{"formula": "InGaZnO4", "sg": "P2/m", "case": "W on In's site next to a vacancy of Ga, Ga and Zn ordered in rows, charge +2, spin 1, on the In site with 6 O at a mean 2.19 Å, about C1 symmetry, nucleus: In with 6 O at 2.11 to 2.29 Å, 4.99 Å from the atom with the most spin", "xc": "DFT-HSE06", "indium-115 quadrupole coupling constant eQV_zz/h [MHz]": 214, "quadrupole asymmetry parameter": 0.71, "∫(ρ↑ − ρ↓) dV over the atom's Voronoi cell [electrons]": -0.001, "l = 1 component of the spin population in the atom's PAW sphere [electrons]": -0.001}
{"formula": "bixbyite In2O3", "sg": "Ia-3", "case": "Mg on In's site, charge +1, spin 1, on the In site with 6 O at a mean 2.19 Å, about C1 symmetry, nucleus: In with 6 O at 2.12 to 2.32 Å, 4.28 Å from the atom with the most spin", "xc": "DD-PBE0 on HSE06 geometries", "remark": "a lower, rearranged state exists", "indium-115 quadrupole coupling constant eQV_zz/h [MHz]": -115, "∫(ρ↑ − ρ↓) dV over the atom's Voronoi cell [electrons]": 0.000}